DFT results

DFT (PBE) predicts that AlGa3O6 (space group Cm) (under biaxial strain of +1% in the (100) plane) has a mh* (harmonic average over directions) of 3.594 m0, a strain energy of 1.434 meV per atom and an avg. in-plane stress (+ = tension) of 2.340 GPa.
PBE+D4 gives ZnCuO2 (space group R-3m) (under 12 GPa) a net magnetization of 0.25 μB/atom.